monoclinic hafnium(IV) oxide (space group P21/c), S-Cu pair (S_{O}–Cu_{i}); HSE06 (remark: a level of S_O–Cu_i may be missing); metastable trap level Et − Ev (+4/+5): 0.86 eV; metastable trap depth Ec − Et (+4/+5): 4.82 eV; metastable trap level Et − Ev (+3/+4): 1.89 eV; metastable trap depth Ec − Et (+3/+4): 3.80 eV; metastable trap level Et − Ev (+2/+3): 1.13 eV; metastable trap depth Ec − Et (+2/+3): 4.56 eV
monoclinic zirconium(IV) oxide, C-Mg pair (C_{O}–Mg_{Zr}); HSE06; metastable trap level Et − Ev (0/+1): 3.55 eV; metastable trap depth Ec − Et (0/+1): 1.66 eV; metastable trap level Et − Ev (−1/0): 3.73 eV; metastable trap depth Ec − Et (−1/0): 1.47 eV; metastable trap level Et − Ev (−2/−1): 3.54 eV; metastable trap depth Ec − Et (−2/−1): 1.67 eV
HfZrO4 (space group Pc), Si on Hf's site next to Ta on Hf's site, an ordered alloy; HSE06; metastable trap level Et − Ev (0/+1): 4.87 eV; metastable trap depth Ec − Et (0/+1): 0.71 eV; metastable trap level Et − Ev (−1/0): 4.72 eV; metastable trap depth Ec − Et (−1/0): 0.86 eV
β-trisilicon tetranitride, C-Mg pair (C_{Si}–Mg_{Si}); PBE0 (remark: some electrons of C_Si–Mg_Si(-4) may be the host's own; C_Si–Mg_Si(-4) may not be converged); metastable trap level Et − Ev (−4/−3): 5.37 eV
beta-Ga2O3 (space group C2/m), C on O's site next to Si on Ga's site; r²SCAN (remark: C_O–Si_Ga(+5) may not be converged); metastable trap level Et − Ev (+4/+5): 1.65 eV
wurtzite GaN (space group P63mc), O on N's site next to Sn on Ga's site; r²SCAN; metastable trap level Et − Ev (+1/+2): 1.92 eV; metastable trap level Et − Ev (0/+1): 1.83 eV